Calculated properties

- BAs (boron arsenide) in F-43m, no. 216, in shear on (001) along [110], other stresses relaxed: HSE06 on r2SCAN geometries (remark: on a coarse k-mesh that may miss the band edges) E_g at σ_max(r2SCAN) 0.07 eV